{"formula": "VCrB2", "sg": "Amm2", "case": "spin-orbit: if heavy", "xc": "r2SCAN", "ρ_ph(300 K) along the most conductive axis [μΩ-cm]": 12.76, "maximum-to-minimum directional resistivity ratio": 1.71, "ρ_ph(77 K) from Ziman's formula (r2SCAN, with any SOC correction) [μΩ-cm]": 0.66, "(1/ρ)(dρ/dT) of the phonon-limited resistivity at 300 K in r2SCAN with any SOC correction [% per K]": 0.474, "Drude relaxation time at 300 K (r2SCAN, with any spin-orbit correction) [fs]": 12.8, "plasma frequency ω_p (r²SCAN, with any spin-orbit correction) [eV]": 4.99}
{"formula": "Hf4NbN5", "sg": "I4/m", "xc": "r2SCAN", "mass density [g/cm³]": 12.72, "formation energy with respect to competing phases [meV atom⁻¹]": 47, "cohesion energy [eV atom⁻¹]": 7.34, "total DOS at the Fermi energy [per eV per atom]": 0.22}
{"formula": "Mg3ZnS4", "sg": "P-43m", "xc": "a fit to the RPA's screening (on r2SCAN's bands)", "inverse screening radius [Å⁻¹]": 1.21}
{"formula": "V2Mn5Co2Ga3", "sg": "I4mm", "xc": "r2SCAN", "mass density [g/cm³]": 7.47, "formation energy with respect to competing phases [meV atom⁻¹]": 12, "cohesion energy [eV atom⁻¹]": 3.91, "total DOS at the Fermi energy [per eV per atom]": 0.38}